{"formula": "gas-phase reaction Zr(SiH3)(OMe)3 → Zr(SiH3)(OMe)2 + OMe", "xc": "r²SCAN-D4//PBE0-D3(BJ)", "remark": "not checked against measurements", "bond dissociation enthalpy (BDE) at 298 K [kJ mol⁻¹]": 476.2}